rhombohedral ordered ZnS₀.₅Se₀.₅ [R3m] / PW91 / volume 21.7 Å³/atom